Calculated properties

At the HSE06 level, the Ge_Si-Ge_Si associate in β-trisilicon tetranitride (charge -1, spin 1/2, about C1 symmetry, nucleus: Si with 4 N at 1.66 to 1.74 Å, 3.07 Å from the atom with the most spin) (remark: this charge is never the stable one; the isotropic part lacks core polarization) shows a principal ²⁹Si hyperfine value (smallest in size) of -36.2 MHz, a principal ²⁹Si hyperfine value (middle in size) of -36.3 MHz and a principal ²⁹Si hyperfine value (largest in size) of -50.0 MHz.
At the HSE06 level, the Au_Si-Bi_Si associate in diamond cubic elemental silicon (space group #227) (charge +1, spin 3/2, about C3v symmetry, nucleus: Si with 3 Si at 2.34 Å and 1 Bi at 2.62 Å, 4.41 Å from the atom with the most spin, mean of 3 alike) (remark: the ground state is unsure; the isotropic part lacks core polarization) shows a principal ²⁹Si hyperfine value (smallest in size) of 1.28 MHz, a principal ²⁹Si hyperfine value (middle in size) of 1.38 MHz and a principal ²⁹Si hyperfine value (largest in size) of -5.95 MHz.
According to HSE06, the Ga_Si-F_i associate in 4H-carborundum (4H polytype, charge -1, spin 1/2, on the hexagonal site of Si, about C1 symmetry, nucleus: Si with 1 F at 1.79 Å and 4 C at 1.89 to 1.94 Å, 1.89 Å from the atom with the most spin) (remark: this charge is never the stable one; the isotropic part lacks core polarization) has a principal ²⁹Si hyperfine value (smallest in size) of 21.6 MHz, a principal ²⁹Si hyperfine value (middle in size) of 22.3 MHz and a principal ²⁹Si hyperfine value (largest in size) of 24.4 MHz.